Simulation summary

## LiNb2O5 (Cmcm)
r2SCAN+DMFT on the frontier bands at 600 K, paramagnetic results
mass enhancement by DMFT on the frontier bands: 1.3
electronic heat capacity coefficient γ by DMFT on the frontier bands, per formula unit: 2.9 mJ/(mol K²)
paramagnet's gap by DMFT on the frontier bands: 0.0 eV
paramagnet's lasting local moment along one axis by DMFT on the frontier bands: 0.1 μB